Simulation summary

According to HSE06 on r2SCAN+rVV10 geometries, MgO:Be (rock salt, 8 Be_Mg in 16 f.u.) (one quasi-random cell, stress-free) (remark: not checked against measurements; the rock-salt cell is probably only metastable; the rock-salt cell is far from its ideal form) has a ΔE vs. 0.5 rocksalt MgO + 0.5 wurtzite BeO of 351.5 meV per formula unit.